Calculated properties

formula & space group & system & method & result \\
\hline
triclinic VO$_{2}$ (vanadium(IV) oxide) & No. 2 & - & r²SCAN & density of states within about 0.4 eV of the Fermi energy 0.263 states/eV per atom; spin polarization near the Fermi level 99.74 %; highest spin magnetic moment among all atomic sites 1.462 Bohr magnetons \\
tetragonal RbAgBr$_{3}$ & No. 87 & neutral interstitial oxygen, 30-atom simulation cell & r²SCAN & density of states within about 0.4 eV of the Fermi energy 0.262 states/eV per atom \\